Calculated properties

Task: estimate the AM05 result for Sc2AuAg3 in P4mm.
Answer: near-Fermi-level density of states (DOS, window half-width ≈ 0.2 eV) 0.402 states/eV per atom

Q: What does GGA-PBEsol give for In2BiTe in R-3m?
A: The near-Fermi-level density of states (DOS, window half-width ≈ 0.2 eV) is 0.390 states/eV per atom, the mean magnitude of the group velocity on the Fermi surface is 9.654 10⁵ m/s, the polycrystalline shear modulus in the Voigt-Reuss-Hill approximation is 20.20 GPa, the Young's modulus (Voigt–Reuss–Hill average) is 53.34 GPa, the c$_{11}$ is 74.46 GPa and the c$_{12}$ is 33.01 GPa.

Q: What does MS1 give for RuCuGa2 in P4/mmm (on the lattice of RuIrGa2)?
A: The near-Fermi-level density of states (DOS, window half-width ≈ 0.2 eV) is 0.432 states/eV per atom.

Q: What does r²SCAN give for ScPd$_2$Zn$_3$ in #191?
A: The near-Fermi-level density of states (DOS, window half-width ≈ 0.2 eV) is 0.545 states/eV per atom, the unscreened plasma energy averaged over polarisation directions is 6.114 eV, the unscreened plasma energy in the basal plane is 5.438 eV, the Drude ħω_p (c-axis component) is 7.279 eV, the direction-averaged ρλ is 9.512 10⁻¹⁶ Ω m² and the ρλ figure of merit for basal-plane transport is 11.01 10⁻¹⁶ Ω m².